LAK ΔSCF on r2SCAN geometries gives a Ti atom (bonded to 4 N at 2.07 to 2.13 Å and 1 O at 2.19 Å; bonded to the added N; in the electrode's outer plane that the polarization points away from) at N on O's site (1.4 Å outside the electrode's outer plane that the polarization points away from) in a stack of orthorhombic Hf0.5Zr0.5O2 sandwiched between two TiN(111) electrodes (remark: atoms' shifts narrowly missed their lab check; one small model of the interface; the stack's own moments are left out) a ΔEB(Ti 2p) relative to the same atom in the defect-free system of 0.01 eV. LAK ΔSCF on r2SCAN geometries gives a Ti atom (bonded to 1 O at 1.96 Å and 5 N at 2.07 to 2.16 Å; 2.0 Å from the defect's centre; in the electrode's outer plane) at an O vacancy (2.0 Å into the monoclinic HfO2(010) from the electrode's outer plane) in a stack of TiN(001)/m-HfO2(010)/TiN(001) stack with 3.7 extra O atoms per nm² (remark: atoms' shifts narrowly missed their lab check; one small model of the interface; includes a wider rearrangement of the stack; atoms move off their sites; the defect has rebonded away from its first site) a ΔEB(Ti 2p) relative to the same atom in the defect-free system of -0.21 eV. HSE06 ΔSCF on r2SCAN geometries predicts that the (H_i–Vac_Ti) defect complex in antiferrodistortive SrTiO3 (charge -3, atom: Ti with 6 O at 1.78 to 2.06 Å, 3.9 Å from the defect) (remark: such values missed their lab check, which had only other elements) has a Ti 2p binding energy shift with respect to the pristine bulk of -0.53 eV. PBEsol ΔSCF on r2SCAN geometries gives Mg_Ti in anatase TiO2 (I41/amd, tetragonal) (charge 0, atom: Ti with 6 O at 1.78 to 2.03 Å, 3.2 Å from the defect) (remark: such values missed their lab check, which had only other elements; metastable, as the same atoms form a lower defect) a Ti 2p binding energy shift with respect to the pristine bulk of -0.26 eV. PBEsol ΔSCF on r2SCAN geometries gives a Ti atom (bonded to 5 N at 2.00 to 2.14 Å and 1 H at 2.22 Å; bonded to the added H; in the electrode's outer plane against the amorphous HfO2) at H on O's site (2.1 Å into the amorphous HfO2 from the electrode's outer plane) in a stack of amorphous HfO2 and amorphous SiO2 between TiN(001) electrodes with 1.7 more O per nm² (remark: atoms' shifts narrowly missed their lab check; one small model of the interface) a ΔEB(Ti 2p) relative to the same atom in the defect-free system of -0.28 eV, an initial-state part of the defect-induced Ti 2p BE shift (same atom, with vs. without the defect) of -0.28 eV and a final-state relaxation contribution to the Ti 2p BE shift vs. the same atom with no defect of 0.00 eV. LAK ΔSCF on r2SCAN geometries gives a Ti atom (bonded to 2 O at 1.95 to 2.23 Å and 4 N at 1.97 to 2.19 Å; 3.1 Å from the defect's centre; in the electrode's outer plane) at Al on N's site (2.0 Å into the monoclinic ZrO2(010) from the electrode's outer plane) in a stack of TiN(001)/m-ZrO2(010)/TiN(001) stack with 5.5 extra O atoms per nm² (remark: atoms' shifts narrowly missed their lab check; one small model of the interface; includes a wider rearrangement of the stack; atoms move off their sites) a ΔEB(Ti 2p) relative to the same atom in the defect-free system of -0.51 eV. PBEsol ΔSCF on r2SCAN geometries gives a Ti atom (bonded to 4 N at 2.02 to 2.15 Å and 2 O at 2.03 to 2.22 Å; 2.2 Å from the defect's centre; in the electrode's outer plane) at an N vacancy (in the electrode's outer plane) in a stack of amorphous Al2O3 between TiN(001) electrodes with 5.2 more O per nm² (remark: atoms' shifts narrowly missed their lab check; one small model of the interface; the stack has a lower, rebuilt form; includes a wider rearrangement of the stack; atoms move off their sites) a ΔEB(Ti 2p) relative to the same atom in the defect-free system of -0.03 eV, an initial-state part of the defect-induced Ti 2p BE shift (same atom, with vs. without the defect) of 0.41 eV and a final-state relaxation contribution to the Ti 2p BE shift vs. the same atom with no defect of -0.44 eV. r2SCAN ΔSCF predicts that Ti on Si's site next to a vacancy of N in beta-Si3N4 (P63/m) (charge +1, on the N site with 3 Si at 1.73 Å, atom: Ti with 4 N at 1.86 to 2.76 Å, part of the defect) (remark: such values missed their lab check, which had only other elements; less sure, as charge may have moved towards the hole) has a Ti 2p binding energy minus that of titanium substituting for silicon in charge state 0 of 0.78 eV and a Ti 2p XPS shift due to final-state effects (referenced to titanium substituting for silicon in the 0 charge state) of -0.44 eV. PBEsol ΔSCF on r2SCAN geometries predicts that the (Vac_O–Ti_Hf) defect complex in monoclinic HfO2 (charge +2, on the O site with 3 Hf at 2.04 to 2.14 Å, atom: Ti with 6 O at 1.90 to 2.24 Å, part of the defect) (remark: such values missed their lab check, which had only other elements; less sure, as charge may have moved towards the hole) has a Ti 2p binding energy minus that of titanium substituting for hafnium in charge state 0 of 0.43 eV. r2SCAN ΔSCF predicts that a Ti atom (bonded to 2 C at 2.02 Å, 1 O at 2.05 Å and 2 Al at 2.83 to 2.91 Å; bonded to the added O; 2.2 Å into the electrode from the electrode's outer plane) at interstitial O (4.1 Å into the electrode from the electrode's outer plane) in a stack of monoclinic HfO2(001) film with Ti3AlC(001) top and bottom electrodes (remark: atoms' shifts narrowly missed their lab check; one small model of the interface; the stack's own moments are left out) has a ΔEB(Ti 2p) relative to the same atom in the defect-free system of 0.29 eV.